Computed values

Task: estimate the TPSS result for InGa2AlSbP3 (Pm) (remark: doubtful: it includes the strain energy of another functional's geometry).
Answer: enthalpy of mixing ΔH_mix from the Pm end members Ga3AlSbP3 and In3AlSbP3 -7.754 meV/atom